DFT results

antifluorite sodium selenide / PBEsol / calculated band gap: 2.01 eV
InAl4P2Sb3 (R3m, #160), at 4 GPa / r²SCAN / volume per atom: 25.3 Å³ per atom
CaLaAsS (R3m, #160) / PBEsol / volume per atom: 25.9 Å³ per atom
Mg4GeSe5 (I4/m, #87), ε_biax = +0.5% in the (001) plane / r²SCAN / lowest zone-center optical phonon frequency (negative if imaginary): -52.10 1/cm / mean high-frequency relative permittivity: 9.587 / polarization-averaged long-wavelength refractive index: 3.096